{"formula": "Cd4HgSe8Zn3", "sg": "P3m1", "case": "Sb atom occupying a Se lattice site (site 4 of 8), 1 out of 24", "xc": "MS1", "remark": "doubtful: the moment doesn't fit the electron count, so bands are partly filled on this k-mesh", "total spin magnetic moment of the cell [Bohr magnetons]": 0.546, "largest single-site spin moment (m_max) [Bohr magnetons]": 0.117}
{"formula": "delafossite CuGaO2", "sg": "R-3m", "case": "Zr atom occupying a Cu lattice site, 25% Zr doping", "xc": "r2SCAN meta-GGA", "remark": "doubtful: the moment doesn't fit the electron count, so bands are partly filled on this k-mesh", "total spin magnetic moment of the cell [Bohr magnetons]": 1.145, "largest single-site spin moment (m_max) [Bohr magnetons]": 0.331}
{"formula": "As6Ga5In2P", "sg": "R3m", "case": "neutral As self-interstitial, supercell of 42 atoms", "xc": "r2SCAN+D3(BJ)-ATM", "remark": "doubtful", "total spin magnetic moment of the cell [Bohr magnetons]": 0.333, "largest single-site spin moment (m_max) [Bohr magnetons]": 0.058}
{"formula": "GaAl4B3N8", "sg": "Cm", "case": "neutral Al vacancy (site 3 of 4), 48-atom cell", "xc": "r2SCAN+D3(BJ)-ATM", "total spin magnetic moment of the cell [Bohr magnetons]": 3, "largest single-site spin moment (m_max) [Bohr magnetons]": 0.577}
{"formula": "F6NaRb2Tl", "sg": "Fm-3m", "case": "Pb atom occupying a Tl lattice site, 1 out of 4", "xc": "DFT-LDA", "total spin magnetic moment of the cell [Bohr magnetons]": 0.988, "largest single-site spin moment (m_max) [Bohr magnetons]": 0.275}
{"formula": "Ca2OsInO6", "sg": "P21/c", "case": "neutral F interstitial, 40-atom cell", "xc": "r2SCAN meta-GGA", "remark": "not the ground state", "total spin magnetic moment of the cell [Bohr magnetons]": 11, "largest single-site spin moment (m_max) [Bohr magnetons]": 1.561}
{"formula": "langasite Ba3Fe3O14Si2Ta", "case": "neutral O vacancy defect (site 1 of 3), supercell of 46 atoms", "xc": "N12", "remark": "not the ground state", "total spin magnetic moment of the cell [Bohr magnetons]": 30, "largest single-site spin moment (m_max) [Bohr magnetons]": 3.798}
{"formula": "Hf2Se6Ti", "case": "vanadium atom occupying a Ti lattice site in a sheet, 1 out of 4", "xc": "r2SCAN meta-GGA", "remark": "doubtful: the moment doesn't fit the electron count, so bands are partly filled on this k-mesh", "total spin magnetic moment of the cell [Bohr magnetons]": 1.295, "largest single-site spin moment (m_max) [Bohr magnetons]": 1.499}
{"formula": "Br6GeMn2", "sg": "C2/m", "case": "S atom occupying a Br lattice site (next to 2 Ge and 1 Mn), 1 out of 24", "xc": "DFT-LDA", "total spin magnetic moment of the cell [Bohr magnetons]": 39, "largest single-site spin moment (m_max) [Bohr magnetons]": 4.572}
{"formula": "BrCrSe", "case": "S atom occupying a Se lattice site in a sheet, 1 out of 12", "xc": "DFT (PBEsol)", "total spin magnetic moment of the cell [Bohr magnetons]": 36, "largest single-site spin moment (m_max) [Bohr magnetons]": 2.897}
{"formula": "FeLiO6Sn2", "sg": "C2/c", "case": "Ru atom occupying a Fe lattice site, 1 out of 4", "xc": "r2SCAN meta-GGA", "remark": "not the ground state", "total spin magnetic moment of the cell [Bohr magnetons]": 16, "largest single-site spin moment (m_max) [Bohr magnetons]": 4.031}
{"formula": "CuFePt6", "sg": "Fm-3m", "case": "neutral Fe-on-Cu antisite defect, supercell of 32 atoms", "xc": "TM", "remark": "not the ground state; doubtful", "total spin magnetic moment of the cell [Bohr magnetons]": 20.83}
{"formula": "orthorhombic CsMnO4", "sg": "Pnma", "case": "Fe substituting for Mn, 1 in 4", "xc": "DFT (PBEsol)", "total spin magnetic moment of the cell [Bohr magnetons]": 1, "largest single-site spin moment (m_max) [Bohr magnetons]": 0.589}
{"formula": "hexagonal CdSe", "case": "Nb atom occupying a Cd lattice site, 5.56% Nb doping", "xc": "DSH", "total spin magnetic moment of the cell [Bohr magnetons]": 3, "largest single-site spin moment (m_max) [Bohr magnetons]": 1.548}
{"formula": "LuMnO3", "sg": "Pnma", "case": "Pb substituting for Mn, 25% Pb", "xc": "r2SCAN+rVV10", "total spin magnetic moment of the cell [Bohr magnetons]": 11, "largest single-site spin moment (m_max) [Bohr magnetons]": 3.322}
{"formula": "GaNbO4", "sg": "I4_1md", "case": "neutral Ga vacancy defect, supercell of 36 atoms", "xc": "DFT (PBEsol)", "remark": "doubtful: the moment doesn't fit the electron count, so bands are partly filled on this k-mesh", "total spin magnetic moment of the cell [Bohr magnetons]": 2.763, "largest single-site spin moment (m_max) [Bohr magnetons]": 0.780}
{"formula": "Ga4Al3P3Sb4", "sg": "R3m", "case": "Si substituting for P (site 3 of 3), 16.7% Si", "xc": "DFT (PBEsol)", "remark": "doubtful", "total spin magnetic moment of the cell [Bohr magnetons]": 0.160, "largest single-site spin moment (m_max) [Bohr magnetons]": 0.036}
{"formula": "AlGd3MgS7", "sg": "P6_3", "case": "neutral S vacancy defect (site 1 of 3), supercell of 24 atoms", "xc": "r2SCAN meta-GGA", "total spin magnetic moment of the cell [Bohr magnetons]": 42, "largest single-site spin moment (m_max) [Bohr magnetons]": 7.012}
{"formula": "normal spinel Al2MgO4", "case": "Ti atom occupying an Al lattice site, 1 out of 16", "xc": "TM", "total spin magnetic moment of the cell [Bohr magnetons]": 0.999, "largest single-site spin moment (m_max) [Bohr magnetons]": 0.857}
{"formula": "wurtz-stannite Cu2MgS4Si", "case": "Ti atom occupying a Cu lattice site, 1 out of 8", "xc": "DFT (PBEsol)", "total spin magnetic moment of the cell [Bohr magnetons]": 2.962, "largest single-site spin moment (m_max) [Bohr magnetons]": 1.489}
{"formula": "GdInO3", "sg": "Pnma", "case": "neutral Gd vacancy, 40-atom cell", "xc": "LC-ωPBE", "remark": "doubtful: the run may have ended in a false, metastable or unconverged electronic or spin state", "total spin magnetic moment of the cell [Bohr magnetons]": 46}
{"formula": "GeLa2MgO6", "sg": "R-3", "case": "K atom occupying a La lattice site, 1 out of 6", "xc": "DFT (PBEsol)", "total spin magnetic moment of the cell [Bohr magnetons]": 1.996, "largest single-site spin moment (m_max) [Bohr magnetons]": 0.273}
{"formula": "MoSCl3", "sg": "P-1", "case": "Se substituting for Cl (site 2 of 3), 1 in 24", "xc": "r2SCAN+rVV10", "total spin magnetic moment of the cell [Bohr magnetons]": 7, "largest single-site spin moment (m_max) [Bohr magnetons]": 0.776}
{"formula": "AsBrHg3S4", "sg": "P6_3mc", "case": "Tl atom occupying a Hg lattice site, 1 out of 12", "xc": "SOGGA", "remark": "doubtful", "total spin magnetic moment of the cell [Bohr magnetons]": 0.334, "largest single-site spin moment (m_max) [Bohr magnetons]": 0.062}